Computed values

Compound; System; Theory; Remark; Result
gas-phase reaction InHMe2 → InMe2 + H; -; a collision-limit estimate on ωB97M-V//PBE0-D3(BJ); not checked against measurements; "log10 of the upper limit to the high-pressure-limit rate constant (s⁻¹) at 200 °C -16.5; log10 of the upper limit to the high-pressure-limit rate constant (s⁻¹) at 300 °C -10.7; log10 of the upper limit to the high-pressure-limit rate constant (s⁻¹) at 400 °C -6.6"
gas-phase reaction SeH(vinyl) → SeH + vinyl; -; a collision-limit estimate on ωB97M-V//PBE0-D3(BJ); not checked against measurements; "log10 of the upper limit to the high-pressure-limit rate constant (s⁻¹) at 200 °C -15.4; log10 of the upper limit to the high-pressure-limit rate constant (s⁻¹) at 300 °C -9.6; log10 of the upper limit to the high-pressure-limit rate constant (s⁻¹) at 400 °C -5.5"
gas-phase reaction Cu(hfac)(py) → Cu(hfac) + pyridine; hfac: hexafluoroacetylacetonato, py: pyridine; a collision-limit estimate on ωB97M-V//PBE0-D3(BJ); not checked against measurements; "log10 of the upper limit to the high-pressure-limit rate constant (s⁻¹) at 200 °C 2.1; log10 of the upper limit to the high-pressure-limit rate constant (s⁻¹) at 300 °C 5.0; log10 of the upper limit to the high-pressure-limit rate constant (s⁻¹) at 400 °C 7.0"
gas-phase reaction [Cu(iPr-fmd)]2 → 2 Cu(iPr-fmd); iPr-fmd: N,N'-diisopropylformamidinato; a collision-limit estimate on PBE0-D3(BJ); "not checked against measurements; the functionals disagree widely"; "log10 of the upper limit to the high-pressure-limit rate constant (s⁻¹) at 200 °C -29.6; log10 of the upper limit to the high-pressure-limit rate constant (s⁻¹) at 300 °C -20.8; log10 of the upper limit to the high-pressure-limit rate constant (s⁻¹) at 400 °C -14.6"
gas-phase reaction Cu(nacnac)(N2) → Cu(nacnac) + N2; nacnac: N,N'-dimethyl-2,4-pentanediiminato; a collision-limit estimate on CCSD(T)//PBE0-D3(BJ); not checked against measurements; "log10 of the upper limit to the high-pressure-limit rate constant (s⁻¹) at 200 °C 12.0; log10 of the upper limit to the high-pressure-limit rate constant (s⁻¹) at 300 °C 12.9"
gas-phase reaction Sn(EtCp)2 → Sn(EtCp) + EtCp; -; a collision-limit estimate on ωB97M-V//PBE0-D3(BJ); not checked against measurements; "log10 of the upper limit to the high-pressure-limit rate constant (s⁻¹) at 200 °C -8.2; log10 of the upper limit to the high-pressure-limit rate constant (s⁻¹) at 300 °C -3.2; log10 of the upper limit to the high-pressure-limit rate constant (s⁻¹) at 400 °C 0.4"
gas-phase reaction ZrCl3(NCO) → ZrCl3 + NCO; -; a collision-limit estimate on r2SCAN-D4//PBE0-D3(BJ); not checked against measurements; "log10 of the upper limit to the high-pressure-limit rate constant (s⁻¹) at 200 °C -34.6; log10 of the upper limit to the high-pressure-limit rate constant (s⁻¹) at 300 °C -25.3; log10 of the upper limit to the high-pressure-limit rate constant (s⁻¹) at 400 °C -18.9"
gas-phase reaction [GeH2]2 → 2 GeH2; -; a collision-limit estimate on ωB97M(2)//PBE0-D3(BJ); not checked against measurements; "log10 of the upper limit to the high-pressure-limit rate constant (s⁻¹) at 200 °C -2.5; log10 of the upper limit to the high-pressure-limit rate constant (s⁻¹) at 300 °C 0.8; log10 of the upper limit to the high-pressure-limit rate constant (s⁻¹) at 400 °C 3.2"
gas-phase reaction ZrCl3(OMe) → ZrCl2(OMe) + Cl; -; a collision-limit estimate on r2SCAN-D4//PBE0-D3(BJ); not checked against measurements; "log10 of the upper limit to the high-pressure-limit rate constant (s⁻¹) at 200 °C -36.0; log10 of the upper limit to the high-pressure-limit rate constant (s⁻¹) at 300 °C -26.6; log10 of the upper limit to the high-pressure-limit rate constant (s⁻¹) at 400 °C -20.0"
the gas-phase reaction CuBr2 → CuBr + Br; -; a collision-limit estimate on PBE0-D3(BJ); not checked against measurements; "log10 of the upper limit to the high-pressure-limit rate constant (s⁻¹) at 200 °C -8.2; log10 of the upper limit to the high-pressure-limit rate constant (s⁻¹) at 300 °C -3.9; log10 of the upper limit to the high-pressure-limit rate constant (s⁻¹) at 400 °C -1.0"
gas-phase reaction GeH3(NEt2) → GeH3 + NEt2; -; a collision-limit estimate on ωB97M(2)//PBE0-D3(BJ); not checked against measurements; "log10 of the upper limit to the high-pressure-limit rate constant (s⁻¹) at 200 °C -14.1; log10 of the upper limit to the high-pressure-limit rate constant (s⁻¹) at 300 °C -8.4; log10 of the upper limit to the high-pressure-limit rate constant (s⁻¹) at 400 °C -4.4"
gas-phase reaction [MoI4]2 → 2 MoI4; -; a collision-limit estimate on ωB97M-V//PBE0-D3(BJ); "not checked against measurements; a ground state's spin is unsure"; log10 of the upper limit to the high-pressure-limit rate constant (s⁻¹) at 200 °C 12.8
the gas-phase reaction TeMe(OH) → TeMe + OH; -; a collision-limit estimate on r2SCAN-D4//PBE0-D3(BJ); "not checked against measurements; spin-orbit coupling is treated only roughly"; "log10 of the upper limit to the high-pressure-limit rate constant (s⁻¹) at 200 °C -10.9; log10 of the upper limit to the high-pressure-limit rate constant (s⁻¹) at 300 °C -6.1; log10 of the upper limit to the high-pressure-limit rate constant (s⁻¹) at 400 °C -2.7"
gas-phase reaction [PbI2]2 → 2 PbI2; -; a collision-limit estimate on ωB97M(2)//PBE0-D3(BJ); not checked against measurements; "log10 of the upper limit to the high-pressure-limit rate constant (s⁻¹) at 200 °C 6.2; log10 of the upper limit to the high-pressure-limit rate constant (s⁻¹) at 300 °C 8.5; log10 of the upper limit to the high-pressure-limit rate constant (s⁻¹) at 400 °C 10.2"
gas-phase reaction Ru(C6H6)(cod) → Ru(C6H6) + cod; cod: 1,5-cyclooctadiene; a collision-limit estimate on CCSD(T)//PBE0-D3(BJ); not checked against measurements; "log10 of the upper limit to the high-pressure-limit rate constant (s⁻¹) at 200 °C -21.7; log10 of the upper limit to the high-pressure-limit rate constant (s⁻¹) at 300 °C -14.3; log10 of the upper limit to the high-pressure-limit rate constant (s⁻¹) at 400 °C -9.1"
the gas-phase reaction Pd(PMe3)4 → Pd(PMe3)3 + PMe3; -; a collision-limit estimate on ωB97M-V//PBE0-D3(BJ); not checked against measurements; log10 of the upper limit to the high-pressure-limit rate constant (s⁻¹) at 200 °C 11.9
gas-phase reaction WO(OiPr)4 → WO(OiPr)3 + OiPr; -; a collision-limit estimate on r2SCAN-D4//PBE0-D3(BJ); not checked against measurements; "log10 of the upper limit to the high-pressure-limit rate constant (s⁻¹) at 200 °C -20.4; log10 of the upper limit to the high-pressure-limit rate constant (s⁻¹) at 300 °C -13.2; log10 of the upper limit to the high-pressure-limit rate constant (s⁻¹) at 400 °C -8.1"
gas-phase reaction ZrCpCl3 → ZrCl3 + Cp; -; a collision-limit estimate on PBE0-D3(BJ); not checked against measurements; "log10 of the upper limit to the high-pressure-limit rate constant (s⁻¹) at 200 °C -24.2; log10 of the upper limit to the high-pressure-limit rate constant (s⁻¹) at 300 °C -16.4; log10 of the upper limit to the high-pressure-limit rate constant (s⁻¹) at 400 °C -10.9"
gas-phase reaction InMe2(O2CH) → InMe2 + O2CH; -; a collision-limit estimate on PBE0-D3(BJ); not checked against measurements; "log10 of the upper limit to the high-pressure-limit rate constant (s⁻¹) at 200 °C -27.9; log10 of the upper limit to the high-pressure-limit rate constant (s⁻¹) at 300 °C -19.6; log10 of the upper limit to the high-pressure-limit rate constant (s⁻¹) at 400 °C -13.8"
gas-phase reaction AlH2(SiMe3) → AlH2 + SiMe3; -; a collision-limit estimate on CCSD(T)//PBE0-D3(BJ); not checked against measurements; "log10 of the upper limit to the high-pressure-limit rate constant (s⁻¹) at 200 °C -14.0; log10 of the upper limit to the high-pressure-limit rate constant (s⁻¹) at 300 °C -8.6; log10 of the upper limit to the high-pressure-limit rate constant (s⁻¹) at 400 °C -4.7"
gas-phase reaction Ag(Me-amd) → Ag + Me-amd; Me-amd: N,N'-dimethylacetamidinato; a collision-limit estimate on CCSD(T)//PBE0-D3(BJ); "not checked against measurements; the program warned about an electronic state"; "log10 of the upper limit to the high-pressure-limit rate constant (s⁻¹) at 200 °C -7.2; log10 of the upper limit to the high-pressure-limit rate constant (s⁻¹) at 300 °C -3.1; log10 of the upper limit to the high-pressure-limit rate constant (s⁻¹) at 400 °C -0.2"
the gas-phase reaction CrI2 → CrI + I; -; a collision-limit estimate on r2SCAN-D4//PBE0-D3(BJ); not checked against measurements; "log10 of the upper limit to the high-pressure-limit rate constant (s⁻¹) at 200 °C -11.1; log10 of the upper limit to the high-pressure-limit rate constant (s⁻¹) at 300 °C -6.5; log10 of the upper limit to the high-pressure-limit rate constant (s⁻¹) at 400 °C -3.2"
gas-phase reaction SiHEt3 → SiHEt2 + Et; -; a collision-limit estimate on ωB97M-V//PBE0-D3(BJ); not checked against measurements; "log10 of the upper limit to the high-pressure-limit rate constant (s⁻¹) at 200 °C -20.3; log10 of the upper limit to the high-pressure-limit rate constant (s⁻¹) at 300 °C -13.2; log10 of the upper limit to the high-pressure-limit rate constant (s⁻¹) at 400 °C -8.2"
the gas-phase reaction B(NHtBu)3 → B(NHtBu)2 + NHtBu; -; a collision-limit estimate on PBE0-D3(BJ); not checked against measurements; "log10 of the upper limit to the high-pressure-limit rate constant (s⁻¹) at 200 °C -28.5; log10 of the upper limit to the high-pressure-limit rate constant (s⁻¹) at 300 °C -19.7; log10 of the upper limit to the high-pressure-limit rate constant (s⁻¹) at 400 °C -13.6"
gas-phase reaction PbCl4 → PbCl3 + Cl; -; a collision-limit estimate on ωB97M-V//PBE0-D3(BJ); not checked against measurements; "log10 of the upper limit to the high-pressure-limit rate constant (s⁻¹) at 200 °C -10.3; log10 of the upper limit to the high-pressure-limit rate constant (s⁻¹) at 300 °C -5.4; log10 of the upper limit to the high-pressure-limit rate constant (s⁻¹) at 400 °C -2.0"
gas-phase reaction TaCl5(py) → TaCl5 + pyridine; py: pyridine; a collision-limit estimate on CCSD(T)//PBE0-D3(BJ); not checked against measurements; "log10 of the upper limit to the high-pressure-limit rate constant (s⁻¹) at 200 °C 4.9; log10 of the upper limit to the high-pressure-limit rate constant (s⁻¹) at 300 °C 7.3; log10 of the upper limit to the high-pressure-limit rate constant (s⁻¹) at 400 °C 9.0"
gas-phase reaction W(C2Me2)(CO)5 → W(C2Me2)(CO)4 + CO; C2Me2: 2-butyne; a collision-limit estimate on ωB97M(2)//PBE0-D3(BJ); not checked against measurements; "log10 of the upper limit to the high-pressure-limit rate constant (s⁻¹) at 200 °C 8.5; log10 of the upper limit to the high-pressure-limit rate constant (s⁻¹) at 300 °C 10.0; log10 of the upper limit to the high-pressure-limit rate constant (s⁻¹) at 400 °C 11.0"
gas-phase reaction GeCl2(NMe2)2 → GeCl2(NMe2) + NMe2; -; a collision-limit estimate on ωB97M-V//PBE0-D3(BJ); not checked against measurements; "log10 of the upper limit to the high-pressure-limit rate constant (s⁻¹) at 200 °C -11.9; log10 of the upper limit to the high-pressure-limit rate constant (s⁻¹) at 300 °C -6.2; log10 of the upper limit to the high-pressure-limit rate constant (s⁻¹) at 400 °C -2.3"
the gas-phase reaction HfF3Cl → HfF3 + Cl; -; a collision-limit estimate on ωB97M-V//PBE0-D3(BJ); not checked against measurements; "log10 of the upper limit to the high-pressure-limit rate constant (s⁻¹) at 200 °C -39.9; log10 of the upper limit to the high-pressure-limit rate constant (s⁻¹) at 300 °C -30.0; log10 of the upper limit to the high-pressure-limit rate constant (s⁻¹) at 400 °C -23.1"
gas-phase reaction SbCl2Br → SbCl2 + Br; -; a collision-limit estimate on PBE0-D3(BJ); not checked against measurements; "log10 of the upper limit to the high-pressure-limit rate constant (s⁻¹) at 200 °C -13.9; log10 of the upper limit to the high-pressure-limit rate constant (s⁻¹) at 300 °C -8.6; log10 of the upper limit to the high-pressure-limit rate constant (s⁻¹) at 400 °C -4.9"
the gas-phase reaction SnMe3(SiH3) → SnMe3 + SiH3; -; a collision-limit estimate on ωB97M(2)//PBE0-D3(BJ); not checked against measurements; "log10 of the upper limit to the high-pressure-limit rate constant (s⁻¹) at 200 °C -13.0; log10 of the upper limit to the high-pressure-limit rate constant (s⁻¹) at 300 °C -7.5; log10 of the upper limit to the high-pressure-limit rate constant (s⁻¹) at 400 °C -3.7"
gas-phase reaction InH2(OMe) → InH2 + OMe; -; a collision-limit estimate on ωB97M-V//PBE0-D3(BJ); not checked against measurements; "log10 of the upper limit to the high-pressure-limit rate constant (s⁻¹) at 200 °C -17.8; log10 of the upper limit to the high-pressure-limit rate constant (s⁻¹) at 300 °C -11.6; log10 of the upper limit to the high-pressure-limit rate constant (s⁻¹) at 400 °C -7.3"